Compound  Symmetry  Functional  Result
orthorhombic PbReO3  Imma, no. 74  PBE, unrelaxed  average altermagnetic spin splitting (PBE) 0.050 eV; largest altermagnetic band splitting calculated with PBE 0.25 eV; maximum local magnetic moment (PBE) 1.00 Bohr magnetons
MnFe2SiN4  C2  r²SCAN  volume per atom 11 A^3/atom
orthorhombic CsYbI3  Pnma, no. 62  HSE  calculated lowest direct bandgap 3.14 eV
hexagonal UNpB4  P6/mmm, no. 191  r²SCAN  density ρ 12.73 g/cc; formation energy with respect to competing phases 18 meV per atom; energy of cohesion 6.32 eV atom⁻¹; Fermi-level density of states 0.78 per eV per atom